Calculated properties

C14H16ClNO2 (P2_1) by r2SCAN+rVV10 -> valence-band separation Ev1 − Ev2 0.00 eV
ZrMn2SiC (Cmcm) by r2SCAN -> bulk modulus K 163 GPa